DD-RSH-CAM gives Al on C's site in Si2CN4 (Aea2) a distance from the Al atom to its nearest neighbour, N (charge -1) of 1.64 Å and a displacement of the Al atom from the lattice site (charge -1) of 0.08 Å.